Simulation summary

Calculations on an O vacancy with added H near the interface of SiO2 on Si0.75Ge0.25(001) strained to Si (1.8 Å into the amorphous SiO2 from interface 1) with DFT-HSE06 (remark: one site in one model; not checked against measurements) yield a H dissociation energy to an interstitial site 5.4 Å into a-SiO2, E_F at the Si0.75Ge0.25 VBM (positive if bound) of 1.23 eV.